Simulation summary

the elementary step N2H4* → NH2NH* + H* on CO-covered Mo(321) with 9.0 preadsorbed CO per nm² (lateral cell area: 1.11 nm²) was studied in rev-vdW-DF2 (remark: this method missed its lab check on clean surfaces' barriers; the layer rearranges into a lower form than its reference; the layer has a lower arrangement that the search missed; counts from the reactant's rearranged layer; the search may have missed a lower arrangement of the layer), where its barrier height from the adsorbed reactant to the transition state equals 1.21 eV.

4H-SiC (P63mc) with Tl on 6.25% of the C sites (3.0×10²¹ cm⁻³) (periodic array of neutral dopants, site beside 4 Si (hexagonal), at the undoped r2SCAN lattice, site symmetry 3m, no spin-orbit coupling) was studied in HSE06 on r2SCAN geometries (remark: not checked against measurements; the structure may be peculiar to so small a cell; another form is close in energy, and other methods may prefer it; one dopant per cell can't show mixed charge states), where its number of free carriers per dopant atom in the host bands equals 0.00.

Within a mean-field microkinetic model on optB88-vdW//rev-vdW-DF2 (worse than guessing on published processes), thermal ALD of TiSi2 on Si/Ti-terminated C54-TiSi2(131) (axes a < b < c) from Ti(N(CH3)2)3Cp, then SiH2I2 (doses: 10 Pa for 2 s then 100 Pa for 10 s, with 5 s purges) (remark: this model missed its lab check; the precursor already loosens a ligand as it lands; the model has no sink for the precursor's carbon, so any that stays limits growth; saturation is unsure, as dense layers rebuild the surface; no growth of TiSi2, with solid SiC favoured; that may be false, as this functional puts deposition too far uphill) is found to have a net growth per cycle (GPC) of Si at 100 °C of 0.00 atoms/nm², a net growth per cycle (GPC) of Ti at 100 °C of 0.00 atoms/nm², a net growth per cycle (GPC) of Si at 200 °C of 0.00 atoms/nm², a net growth per cycle (GPC) of Ti at 200 °C of 0.00 atoms/nm², a net growth per cycle (GPC) of Si at 300 °C of 0.00 atoms/nm² and a net growth per cycle (GPC) of Ti at 300 °C of 0.00 atoms/nm².

Within HSE06 (relaxed in HSE06), Cl on O's site in amorphous Ga-Zn oxide (Ga:Zn = 5:1) (at an O site originally bonded to Ga at 1.81 Å, Ga at 1.92 Å, Zn at 2.02 Å, Fermi level at the conduction band minimum, against ½Cl2 and ½O2) (remark: a learned potential made the glass; not checked against measurements; one site in one model) is found to have a formation energy in charge state +1 of 2.78 eV.

An N atom (bonded to 2 C and Si) of intact adsorbed SiH2(NEt2)2 on Ru(0001)-p(2×2)-O (θ = 1/4, hcp sites) (surface concentration Γ = 0.57 nm⁻²) was studied in RPBE ΔSCF on r2SCAN+rVV10 geometries (remark: not checked against measurements; partly dissociated, with a bond stretched by over 18%; at best metastable, as a reacted form is lower; a bond of the surface opens), where its core-level N 1s binding-energy shift (relative to N bonded to 2 C and Si in gaseous SiH2(NEt2)2, after adding the adsorbate-free surface's work function) equals -0.31 eV.

the reaction Zr(CH3)2Cp2* + H* → Zr(CH3)Cp2* + CH4* on Si-terminated ZrSi2(021) (axes c < a < b) was studied in RPBE//rev-vdW-DF2, where its reaction barrier referenced to the separately adsorbed reactants equals 1.60 eV.

Within r2SCAN+rVV10, one adsorbed Pd atom on an Pt(111) substrate (remark: this method missed its lab check on barriers; the program warned about an electronic state) is found to have a lowest hopping diffusion barrier of 0.255 eV.

Within r2SCAN with a full core hole, an O atom (neighbours Ga at 1.86 Å (which has 4 O), Ga at 1.90 Å (4 O), Zn at 2.10 Å (4 O)) in amorphous InGaZnO4 quenched at 270 K/ps (sample 8, generated by quenching, no defect introduced, smeared by 1 eV, energy axis anchored to the peak position measured for ZnO) (remark: such values missed their lab check; a learned potential made the glass) is found to have a leading-edge position of the O K-edge XAS at σ_abs = 0.25 Mb of 532.50 eV, a center of gravity of the O K-edge absorption from 528 to 548 eV of 538.42 eV, a position of the 1st of 2 absorption peaks at the O K edge of 534.7 eV and an O K-edge NEXAFS peak energy (2nd peak out of 2) of 537.9 eV.